First-principles data

r²SCAN+rVV10 predicts that the lutetium telluride Lu2Te3 in #70 has a net spin moment of 0.00 Bohr magnetons per atom. r2SCAN gives La6BO6N3 in #63 a net spin moment of 0.00 Bohr magnetons per atom. r2SCAN gives the La-Ni-Ga compound LaNi2Ga5 in #71 a net spin moment of 0.00 Bohr magnetons per atom. r²SCANh gives the zirconium titanium oxide ZrTi7O16 in #1 a net spin moment of 0.00 Bohr magnetons per atom.